According to BLYP, Ag2PdSn (space group Pm, No. 6) has a calculated band gap of 0.00 eV. At the LAK level, PdPt3Ge4 (space group Pm, No. 6) shows a density of states within about 0.2 eV of the Fermi level of 0.244 states/eV per atom.